First-principles data

With r²SCAN, we obtain for a randomly mixed alloy of CuB(S0.625Se0.375)2 (I-42d) an average nearest-neighbor distance d(B–S) of 1.96 Å and an average nearest-neighbor distance d(B–Se) of 2.08 Å.
With r²SCAN with HSE06 band edges, we obtain for the O self-interstitial in BaZn2P2O8 (P21/c) a (+/0) charge transition level above the VBM of 1.12 eV, a (+/0) charge transition level below the CBM of 4.99 eV, a (0/-) charge transition level above the VBM of 3.00 eV, a (0/-) charge transition level below the CBM of 3.11 eV, a (-/2-) charge transition level above the VBM of 3.40 eV and a (-/2-) charge transition level below the CBM of 2.72 eV.
With r²SCAN, we obtain for an isolated Sb solute atom in beta-zirconium monosilicide (remark: it replaces Si; with a chemical potential of -1.24 eV for the replaced atom) an enthalpy of solution from the pure element of 0.50 eV.
Calculations on O migration by the vacancy mechanism in Ba2Ir3O9 (I23) (path: the easiest) with r²SCAN on a learned potential's paths yield a barrier height for migration of 1.10 eV.
Calculations on Mg migration by the vacancy mechanism in GaN (wurtzite, on Ga's site, paired with a vacancy of Ga, charge -4) with CCSD(T) embedded in RPA+ (remark: The guest and the vacancy have formal charges of one sign, so they may repel, and be kept together only by the definition; this method missed its lab check) yield a ΔEm for migration in the (0 0 1) plane of 2.30 eV.
With HSE, we obtain for a randomly mixed alloy of Cu2CdSiSe3.583S0.417 (Pmn21) a calculated energy band gap of 1.65 eV.
With r²SCAN, we obtain for a (110) slab of titanium phosphide (Ti3P) (P42/n) (2 Ti termination above TiP) a surface energy σ of 2.01 J m⁻².
Calculations on a (11-21) slab of praseodymium zinc germanide (Pr2Zn6Ge3) (P-62m) (a half-occupied layer of Zn termination above 4 Zn) with r²SCAN yield a work function φ of 4.00 eV.